{"formula": "orthorhombic Au2Cd", "sg": "Immm", "xc": "DFT (PBEsol)", "volume [Å³ per atom]": 17.7}
{"formula": "In2Se2S", "sg": "I41md", "xc": "r2SCAN meta-GGA", "volume [Å³ per atom]": 34.0}
{"formula": "tetragonal LiAgBr2", "sg": "I-42d", "xc": "r2SCAN+rVV10", "volume [Å³ per atom]": 26.7}
{"formula": "PtRhO2", "sg": "R-3m", "xc": "r2SCAN meta-GGA", "volume [Å³ per atom]": 11.9}